Calculations on hexagonal Ca₃BSbO₃ (P6₃/mmc, #194) with r2SCAN meta-GGA (remark: doubtful) yield a lattice thermal conductivity along the c axis at 300 K of 3.227 W/(m K).

Calculations on trigonal CdHgS₂ (P3m1, #156) (1/1 SL) with r2SCAN meta-GGA (remark: doubtful) yield a lattice thermal conductivity along the c axis at 300 K of 1.572 W/(m K).